Calculated properties

Compound & System & Functional & Remark & Result \\
\hline
β-Si3N4(0001) with NH2 and NH coverages of 6.0 and 6.0 nm⁻² & etch step (*N)2(*NH)ZrF + HF(g) + H2O(g) → (*N)2ZrF2···*NH2 + H2O(g) (HF adding across the Zr-N back bond (to *NH), with H2O as the proton's relay; Zr in place of the reacting Si atom; the site also has a dative bond to *NH), 1.50 nm² surface cell & rev-vdW-DF2//r2SCAN+rVV10 & r2SCAN+rVV10 missed its lab check on barriers; a proton is already shared or passed in the adsorbed state & activation barrier (from the adsorbed state) 0.60 eV \\
F-terminated Ge(110) (one F per surface Ge atom) & etch step (*Ge)(*GeF)2GeF + H2O(g) → (*Ge)(*GeF)2Ge(OH) + HF(g) (H2O replacing F), 1.36 nm² surface cell & HSE06-D3(BJ)//r2SCAN+rVV10 & r2SCAN+rVV10 missed its lab check on barriers & activation barrier (from the adsorbed state) 0.49 eV; transition-state energy (relative to the separated reactants) 0.01 eV; reverse barrier (from an intermediate) 0.15 eV; overall barrier (largest rise from any state to a later one, desorption included) 0.49 eV \\
amorphous SiO2 surface with OSiMe3 and OH coverages of 2.1 and 2.1 nm⁻², respectively & etch step (*O)3Si(OH) + HCl(g) → (*O)3SiCl + H2O(g) (HCl replacing OH), reacting Si initially has O nearest neighbors at 1.60, 1.61, 1.62 and 1.65 Å and loses its bond to the one at 1.62 Å, 1.45 nm² cell & HSE06-D3(BJ)//r2SCAN+rVV10 with a CCSD(T) cluster correction & r2SCAN+rVV10 missed its lab check on barriers; one patch of a glass that a learned potential made; one site of one small amorphous model & activation barrier (from the adsorbed state) 1.37 eV; transition-state energy (relative to the separated reactants) 1.15 eV; reverse barrier (from the adsorbed products) 0.59 eV; overall barrier (largest rise from any state to a later one, desorption included) 1.37 eV \\
H/Si(100)-(2×1) with H-Si-Si-H dimers & etch step (*Si)2(*SiH)Si• + PF5(g) → (*Si)2(*SiH)SiF + PF4(g) (the dangling bond taking F from PF5), 1.18 nm² surface cell & rev-vdW-DF2//r2SCAN+rVV10 & r2SCAN+rVV10 missed its lab check on barriers; other bonds change too; semilocal DFT tends to lower or remove radicals' barriers & activation barrier (from the adsorbed state) 0.26 eV; transition-state energy (relative to the separated reactants) -0.20 eV; reverse barrier (from the adsorbed products) 0.59 eV; overall barrier (largest rise from any state to a later one, desorption included) 0.41 eV \\
Si0.5Ge0.5(001)-(2×1) at the Si in-plane lattice parameter (ε = −2.0%), otherwise clean & reaction SnH2* → SnH* + H* (decomposition of an adsorbed fragment; the group's H moves to a surface Ge atom that is bonded to its site) bridging neighbouring atoms of two dimers in one row (Si and Si), 2.36 nm² surface cell & RPBE//r2SCAN+rVV10 & r2SCAN+rVV10 missed its lab check on barriers; a state with two lone dangling bonds may have a lower, spin-polarized form; one random arrangement of the alloy & activation barrier 0.57 eV; reverse barrier 0.68 eV \\